Calculated properties

We ran rev-vdW-DF2 on CH3C(ads) on nitrogen-terminated ε-TaN(10-11) and found that its net Bader charge of the adsorbate is -1.11 e, its Δφ on adsorption at 1.12 nm² per adsorbate is -0.13 eV and its highest adsorbate normal-mode frequency (harmonic approximation) is 2951 cm-1.